Calculated properties

| Formula | Symmetry | System | Functional | Remark | Result |
|---|---|---|---|---|---|
| ZrAu2Ga | Fm-3m | (110) surface, 7.0 Å film | PBEsol+SOC | doubtful | density of states within about 0.2 eV of the Fermi energy 0.687 states/eV per atom |
| Zr2HfCN2 | #139 | (110) surface, 9.1 Å thick film | DFT (PBEsol) | - | density of states within about 0.2 eV of the Fermi energy 0.219 states/eV per atom |
| L12 Ir3Nb | - | (311) surface, 3.5 Å thick film | DFT (PBEsol) | - | density of states within about 0.2 eV of the Fermi energy 1.431 states/eV per atom |
| AlPtTh | #189 | (10-10) surface, 6.2 Å thick film | r2SCAN meta-GGA | - | density of states within about 0.2 eV of the Fermi energy 0.932 states/eV per atom |
| Sm2O3 | P-3m1 | (0001) surface, 5.8 Å film | r2SCAN meta-GGA | - | density of states within about 0.2 eV of the Fermi energy 1.939 states/eV per atom; spin polarisation of the electronic states near the Fermi level 100 %; largest on-site spin moment 4.897 μB |
| TiVO4 | Pmma | (100) surface, 7.6 Å film | DFT (PBEsol) | - | density of states within about 0.2 eV of the Fermi energy 0.347 states/eV per atom; spin polarisation of the electronic states near the Fermi level 72.37 % |
| MnFeAs | F-43m | (110) surface, 5.7 Å film | DFT (PBEsol) | doubtful | density of states within about 0.2 eV of the Fermi energy 0.904 states/eV per atom; spin polarisation of the electronic states near the Fermi level 46.71 %; largest on-site spin moment 2.811 μB |
| CuAuPtTi | #119 | (100) surface, 11.7 Å thick film | WC | doubtful | density of states within about 0.2 eV of the Fermi energy 0.770 states/eV per atom |
| Zn6AuPt2 | #12 | - | SG4 | - | density of states within about 0.2 eV of the Fermi energy 0.261 states/eV per atom |
| CoFeSb4 | #10 | (110) surface, 5.6 Å thick film | DFT (PBEsol) | - | density of states within about 0.2 eV of the Fermi energy 0.582 states/eV per atom; largest on-site spin moment 0.000 μB |
| Al2Sr3Si2 | #71 | (010) surface, 11.9 Å thick film | HSEsol | - | density of states within about 0.2 eV of the Fermi energy 0.335 states/eV per atom |
| VTaHfC2 | #160 | (11-20) surface, 6.2 Å thick film | r2SCAN+D3(BJ)-ATM | - | density of states within about 0.2 eV of the Fermi energy 0.537 states/eV per atom |